| Compound | Space group | Theory | Theoretical energy gap [eV] |
|---|---|---|---|
| ordered Ga0.75Al0.25Sb | No. 156 | HSE06@PBE | 0.67 |
| ordered MoS1.25Se0.75 | No. 156 | HSE06@PBE | 1.02 |